Calculated properties

* SrCu2O2 in Immm, no. 71, (101) surface: r²SCAN ionization potential 3.93 eV